Q: What does DFT-r2SCAN give for orthorhombic TiMn2B4 (Immm)?
A: The volume is 8.5 Å³/atom.